Q: What does PBEsol on HSE06 geometries give for Fe_{Ga}–B_{Ga} in wurtzite GaN (space group No. 186) (charge 0, spin 5/2, about C1 symmetry, nucleus: Ga with 4 N at 1.94 to 1.95 Å, 3.17 Å from the atom with the most spin) (remark: the isotropic part lacks core polarization)?
A: The isotropic hf interaction constant a of ⁶⁹Ga is 9.93 MHz and the Ga-69 dipolar hyperfine constant A_dip (A∥ = A_iso + 2A_dip) is 1.33 MHz.